We ran r2SCAN+rVV10 on an unsupported 8-cation-layer Hf0.5Zr0.5O2 (100) slab cleaved from the tetragonal P42/nmc phase (indexed on a 3.6 × 3.6 × 5.2 Å cell, Hf and Zr in alternate planes, 1×2 cell, bare) (remark: not checked against measurements; it may have no barrier to the lower form; only metastable) and found that its surface stress fxx (x along the 5.18 Å cell edge, tensile > 0) is -0.13 N/m, its surface stress perpendicular to the 5.18 Å cell edge (tensile positive) is 8.35 N/m and its abs. shear surface stress (along the 5.18 Å cell axis) is 0.01 N/m. We ran ωB97X-D3(BJ) on the gas-phase protolysis MoCl2F3 + HF → MoClF4 + HCl and found that its Mo-F distance (new bond, first product) is 1.87 Å, its Mayer bond order (MBO) of the newly formed Mo–F bond in the first product is 0.89, its partial atomic charge (Hirshfeld) on Mo in product 1 is 0.98 e, its length of the newly formed H–Cl bond in the second product is 1.28 Å and its Mayer bond order (MBO) of the newly formed H–Cl bond in the second product is 0.99. When arsenic-site antimony in cubic ordered Ga0.875Al0.125As [F-43m] (an ordered alloy, on the 16e site with 4 Ga neighbours at a mean 2.46 Å) is calculated with HSE, the single stable charge state of the dopant is 0.00 e. When the magnesium–titanium complex (Mg(Hf)–Ti(Hf)) in monoclinic hafnium(IV) oxide [P2_1/c] (net spin 0 μB at charge 0 and 1 μB at charge -1, in a metastable form at charge -1) is calculated with HISS (remark: one charge is never the lowest (negative U); such values missed their lab check), the classical (Franck-Condon) emission energy for radiative electron capture at charge 0 is 1.40 eV and the vertical optical ionization energy, electron to the conduction band, initial charge state -1 is 3.89 eV. We ran r2SCAN on HSE06 geometries on B on Si's site next to B on Si's site in Si2N2O [Cmc21] (charge -1, spin 1/2, about C1 symmetry, nucleus: B with 1 O at 1.47 Å and 3 N at 1.55 to 1.69 Å, part of the defect, 1.69 Å from the atom with the most spin) and found that its boron-11 quadrupole coupling constant (QCC) is 0.80 MHz and its spin density integrated over the atom's Voronoi cell is -0.014 electrons. We ran CCSD(T)//ωB97X-D3(BJ) on gaseous Al(EtCp)Me2 (name: (ethylcyclopentadienyl)dimethylaluminium) (remark: not checked against measurements; the ion is at best metastable) and found that its adiabatic electron affinity (anion optimises to a rearranged structure) is 0.04 eV and its E(neutral) − E(anion) at the rearranged anion geometry is 1.12 eV. We ran r2SCAN on PBEsol geometries on zirconium atoms randomly occupying molybdenum lattice sites in cubic molybdenum [Im-3m] (3.0 per 100 lattice sites) and found that its density of states at the Fermi level is 0.49 states/(eV atom). We ran r2SCAN+rVV10 on one Ar atom in glassy Zr2Al2O7 (at one cell's bottleneck, in a ring of 6 Zr and 6 O atoms, centred 1.05 Å from the nearest atom of the undisturbed glass, closest contact Ar to O 2.49 Å, at the transition state) (remark: a learned potential made the glass; bonds of the glass change; one of the path's saddles is unconfirmed, so the barrier may be too low; a lower path may be missing) and found that its highest harmonic normal-mode frequency of the gas species with the glass network fixed is 350 cm⁻¹ and its 2nd highest harmonic vibrational wavenumber of the guest in the rigid glass is 260 cm⁻¹.